Computed values

r²SCAN gives Na2ZnB2O5 [C2/c] an unsigned quadrupole coupling constant (QCC) of Zn of 5.43 MHz, a highest pure quadrupole resonance frequency of zinc of 1.62 MHz, a main component Vzz of the EFG tensor at B of 2.63 ×10²¹ V/m², a (Vxx − Vyy)/Vzz at the B site of 0.42, an unsigned quadrupole coupling constant (QCC) of B of 2.58 MHz and a highest pure quadrupole resonance frequency of boron of 1.33 MHz.
r²SCAN predicts that BaMg2PtGa [P4/mmm] has a reflectance at 450 nm of 51 %, a reflectance at 550 nm of 48 %, a reflectance at 633 nm of 46 % and a reflectance at 650 nm of 45 %.